Ba3SiS4O (R3m) by DD-r²SCANH → theoretical bandgap 4.78 eV
CdZrF6 (Fm-3m), (001) surface, 16.9 Å film by WC → electron affinity χ 4.10 eV
SrAg5In, thin film exposing the (100) face, ~7 Å thick, outermost Ag replaced by Li by DFT (LDA) → electron work function 2.94 eV
InGa4AlSb6 (Cm) by DFT (r2SCAN) → harmonic mean of the directional hole effective masses 0.096 m_0
AgSn (I4/m) by DFT (LDA) → density of states within about 0.2 eV of the Fermi energy 0.378 states/eV per atom
Ti5Rh4Pt (P4/mmm), (110) surface, 8.2 Å film by PET-OMat-S (machine-learned potential) → surface formation energy 1.89 J/m^2
L12 TaRh3 (Pm-3m) by TM → density of states within about 0.4 eV of the Fermi energy 0.598 states/eV per atom
Ir5Co4 (I4/mmm) by DFT (r2SCAN) (remark: not the ground state) → ΔHf 0.08 eV atom⁻¹
CdHg2S3(100) slab (I-4m2), slab thickness = 8.3 Å by hybrid DFT (HSE06) → ionization potential (IP) 6.23 eV
CsKNa2TeSe (Pm) by MACE-MPA-0 (machine-learned potential) → ΔHf -1.06 eV atom⁻¹
TiTaCN (R3m), neutral C vacancy, 28-atom cell, from the pure elements by PET-MAD-S 1.6 (machine-learned potential) → formation energy E_f 1.25 eV
V2AgGa (P2_1/m) by DFT (PBEsol) → transverse acoustic velocity vT in polycrystalline form 2.647 km s⁻¹, elastic Debye temperature θD 363.0 K